* Cu1 Zn8 Zr3 (R3m, #160): DFT (r2SCAN) mean Bader basin volume (Zr) 16.2 Å³, mean Bader basin volume (Cu) 16.4 Å³, mean Bader basin volume (Zn) 15.6 Å³
* Br5 Li2 Tl3 (Immm, #71): r2SCAN+rVV10 mean Bader basin volume (Li) 3.9 Å³, mean Bader basin volume (Tl) 29.6 Å³, mean Bader basin volume (Br) 36.3 Å³
* A-site-ordered perovskite BaLaCo2O6: r2SCAN+U mean Bader basin volume (Ba) 20.2 Å³, mean Bader basin volume (La) 17.1 Å³, mean Bader basin volume (Co) 7.1 Å³, mean Bader basin volume (O) 11.4 Å³
* Ca2 P2 Pt1 Rh1 (Pmc21, #26): DFT (r2SCAN) mean Bader basin volume (Ca) 13.2 Å³, mean Bader basin volume (Rh) 22.5 Å³, mean Bader basin volume (Pt) 25.4 Å³, mean Bader basin volume (P) 21.3 Å³